Computed values

[DFT-PBEsol] CrP4 in C2/c: magnetic moment = 0.0 μB/atom
[r2SCAN+rVV10] P2 S6 Sr2 in P2_1/c, monoclinic: magnetic moment = 0.0 μB/atom
[r2SCAN+rVV10] Li2PbGe in Fm-3m: magnetic moment = 0.0 μB/atom
[r2SCAN+rVV10] Ag2 Ba1 Se4 Sn1 in I222, orthorhombic: magnetic moment = 0.0 μB/atom
[DFT (r2SCAN)] O4 Ra2 Si1 in Pnma, orthorhombic: magnetic moment = 0.0 μB/atom
[DFT (r2SCAN)] HgGa2Te4 in P-42c: magnetic moment = 0.0 μB/atom
[r2SCAN+rVV10] Bi1 In1 Se1 in R-3m, rhombohedral: magnetic moment = 0.0 μB/atom
[r2SCAN+rVV10] B1 Be1 Ti1 in Imma, orthorhombic: magnetic moment = 0.0 μB/atom
[DFT (r2SCAN)] Ag2 Ni1 Pd1 Sr4 in P-6m2, hexagonal: magnetic moment = 0.0 μB/atom
[DFT (r2SCAN)] Na2Be2AsP in P4mm: magnetic moment = 0.0 μB/atom
[DFT (r2SCAN)] RuCuGa2 in P4/mmm: magnetic moment = 0.0 μB/atom
[DFT (r2SCAN)] S3 Zr2 in C2/m, monoclinic: magnetic moment = 0.0 μB/atom
[hybrid DFT (HSE06)] Ca3 O1 Si1 in P6_3/mmc, hexagonal: magnetic moment = 0.0 μB/atom
[DFT (r2SCAN)] Co4 In1 Pa4 Sn3 in P-43m, cubic: magnetic moment = 0.0 μB/atom
[DFT (r2SCAN)] Au1 Li2 P1 S4 in C2, monoclinic: magnetic moment = 0.0 μB/atom
[DFT (r2SCAN)] K2 Mg1 O4 Zr1 in C2/m, monoclinic: magnetic moment = 0.0 μB/atom